Computed values

| Compound | Space group | Case | Theory | Remark | Result | experimental value |
|---|---|---|---|---|---|---|
| NiTa2O6 | P42/mnm | Na substituting for Ta, 1 in 8 | DD-RSH-CAM | - | calculated largest spacing between adjacent energy levels near the Fermi level 1.696 eV; calculated energy of the lowest unoccupied state relative to the highest occupied state 1.583 eV; net spin magnetisation per cell 4 μ_B; maximum spin magnetic moment on a single atom 1.512 μ_B | - |
| pyrite-type tin dioxide | Pa-3, no. 205 | substitutional Zn on the Sn site, 1-in-16 replacement | r2SCAN+rVV10 | - | calculated largest spacing between adjacent energy levels near the Fermi level 1.514 eV; calculated energy of the lowest unoccupied state relative to the highest occupied state 0.031 eV | SnO2 (P42/mnm): band gap = 3.5 eV (n-type electrode) |
| lithium niobite | P6$_{3}$/mmc, no. 194 | substitutional In on the Nb site, 1-in-8 replacement | r2SCAN+rVV10 | - | calculated largest spacing between adjacent energy levels near the Fermi level 1.351 eV; calculated energy of the lowest unoccupied state relative to the highest occupied state 0.000 eV | - |
| Ra2YOsO6 | Fm-3m | K substituting for Ra, 1 in 8 | r2SCAN meta-GGA | not the ground state | calculated largest spacing between adjacent energy levels near the Fermi level 0.469 eV; calculated energy of the lowest unoccupied state relative to the highest occupied state 0.000 eV | - |